1. 4Ha-TaSe$_{2}$, substitutional Bi on the Se site (site 3 of 4), 1 in 24: LDA electronic density of states near the Fermi level (within about 0.4 eV) 0.695 states/eV per atom
2. Al$_{6}$Ga$_{12}$O$_{2}$N$_{13}$As$_{3}$ [Cm], close pair: HSE06 electronic density of states near the Fermi level (within about 0.4 eV) 0.059 states/eV per atom
3. Y8TeSeS8 [P-1]: PBEsol electronic density of states near the Fermi level (within about 0.4 eV) 0.354 states/eV per atom, mixing enthalpy with respect to C2/m Y$_{4}$SeS$_{4}$ and C2/m Y$_{4}$TeS$_{4}$ 4.140 meV per atom
4. LaAu4Ga3 [P4/mmm], neutral Ga-on-Au antisite, 32-atom cell: PBEsol electronic density of states near the Fermi level (within about 0.4 eV) 0.430 states/eV per atom
5. GaCr$_{2}$C MAX phase, substitutional As on the Ga site, 1 in 8: HSE06 electronic density of states near the Fermi level (within about 0.4 eV) 0.206 states/eV per atom, spin polarisation near the Fermi level -12.02 %, total spin moment per cell 22.38 Bohr magnetons, largest atomic spin magnetic moment 2.270 Bohr magnetons
6. Mo$_{2}$WTaSe$_{8}$ [Cm], neutral missing Se atom (site 8 of 8), 24-atom cell: GFN1-xTB (tight binding) electronic density of states near the Fermi level (within about 0.4 eV) 0.304 states/eV per atom
7. GeSiC$_{3}$ [Cm], neutral Ge on the Si site, 50-atom cell: r2SCAN electronic density of states near the Fermi level (within about 0.4 eV) 0.078 states/eV per atom
8. Al$_{8}$CaSr$_{3}$ [R3m], substitutional K on the Sr site (next to 12 Al, 3 Ca and 1 Sr), 1 in 12: HSE06 electronic density of states near the Fermi level (within about 0.4 eV) 0.456 states/eV per atom
9. RuTaHf$_{2}$ [P4/mmm], substitutional Sc on the Hf site, 1 in 16: r2SCAN+SOC electronic density of states near the Fermi level (within about 0.4 eV) 0.796 states/eV per atom
10. Mo$_{3}$B$_{2}$ [P4/mbm], substitutional Y on the Mo site (12-fold site), 4.17% Y: SCAN+rVV10 electronic density of states near the Fermi level (within about 0.4 eV) 0.473 states/eV per atom
11. RuCo6Cu5 [Pm], neutral Cu vacancy (next to 5 Co and 7 Cu), 48-atom cell: BEEF-vdW electronic density of states near the Fermi level (within about 0.4 eV) 1.001 states/eV per atom, spin polarisation near the Fermi level -55.46 %, total spin moment per cell 40.59 Bohr magnetons, largest atomic spin magnetic moment 1.722 Bohr magnetons
12. Zr$_{3}$Hf$_{2}$Se$_{7}$Te$_{3}$ [P1], substitutional P on the Se site (site 4 of 7), 1 in 14: rVV10 electronic density of states near the Fermi level (within about 0.4 eV) 0.185 states/eV per atom